Calculated properties

r2SCAN gives Y2Cr4Al3C3 in No. 15 an occupation n_4d per Y atom of 2.2, an occupation n_3d per Cr atom of 5.0, a centroid of the occupied Cr 3d PDOS (EF = 0) of -2.28 eV, an occupation n_3p per Al atom of 2.4, a centroid of the occupied Al 3p PDOS (EF = 0) of -3.01 eV and an occupation n_2p per C atom of 3.2.
r2SCAN+U predicts that KNaFeSi4O10 in No. 2 has an absolute value of eQV_zz/h at the sodium nucleus of 3.89 MHz, a max. NQR freq. (Na) of 2.20 MHz, a Fe-site Vzz of 13.2 ×10²¹ V/m² and a Fe-site field-gradient asymmetry parameter of 0.72.
r2SCAN+rVV10 predicts that MoNF3 in P-1 has a mean Bader charge on molybdenum atoms of 2.74 e, a mean Bader charge on nitrogen atoms of -0.91 e and a mean Bader charge on fluorine atoms of -0.61 e.
r2SCAN gives TiPd6Tl in No. 123 a L* of 85, a CIE 1976 a* coordinate of -1, a b* value of 1 and a CIELAB chroma C* of 1.
r2SCAN gives LaMg2Au2Ge2 in No. 166 an electronic density of states at the Fermi level N(EF) of 0.22 per eV per atom.
r2SCAN gives La2Mn3Cu9As7 in No. 174 a centroid of the occupied Cu 3d PDOS (EF = 0) of -3.62 eV, an occupation n_4s per As atom of 1.6, a centroid of the occupied As 4s PDOS (EF = 0) of -12.12 eV, an occupation n_4p per As atom of 4.2 and a centroid of the occupied As 4p PDOS (EF = 0) of -4.27 eV.
r2SCAN predicts that SrLaNi2Ge4 in No. 38 has a Sr 4d projected DOS at the Fermi level (states/eV per Sr atom) of 0.28, a La 5d projected DOS at the Fermi level (states/eV per La atom) of 0.48, a La 4f projected DOS at the Fermi level (states/eV per La atom) of 0.079, a Ni 3d projected DOS at the Fermi level (states/eV per Ni atom) of 0.55, a Ge 4s projected DOS at the Fermi level (states/eV per Ge atom) of 0.046 and a Ge 4p projected DOS at the Fermi level (states/eV per Ge atom) of 0.28.
r2SCAN shifted to the HSE06 gap predicts that magnesium scandium selenide spinel has a refractive index n (λ → ∞) of 2.54, a high-frequency dielectric constant of 6.46, an index of refraction n for 589 nm light of 2.81, a direct absorption onset at α = 1 μm⁻¹ of 2.44 eV, a calculated excess of the optical onset over the energy gap of 0.41 eV and a direct absorption onset at α = 10 μm⁻¹ of 3.06 eV.